DFT-r2SCAN gives the (0001) surface of Ti5Ga2C3 (R-3m) (ending in Ti over C) a work function of 4.74 eV.
r2SCAN with HSE06 band edges predicts that a S interstitial in Hg2ZnS3 (#36) has a no. of unpaired electrons for defect charge +2 of 0.00, a no. of unpaired electrons for defect charge +1 of 1 and a no. of unpaired electrons for defect charge 0 of 0.00.